Simulation summary

According to r2SCAN meta-GGA, a Ga atom (bonded to 4 O; 3.93 Å from the defect) at an O vacancy holding one H (charge -1; as H on metal; the missing O was bonded to 1 In and 2 Ga; nearest metals Ga at 1.5 Å, In at 1.6 Å, Ga at 2.3 Å, Ga at 3.3 Å and In at 3.4 Å) in amorphous In-Ga mixed oxide with a molar In-to-Ga ratio of 1:2 (remark: such values missed their lab check; a learned potential made the glass; metals trap two of the electrons, and in HSE06 such forms are almost never as stable as charge +1) has a C_Q (e²qQ/h) of ⁷¹Ga of -14.2 MHz and an asymmetry parameter η of the electric field gradient tensor of 0.23.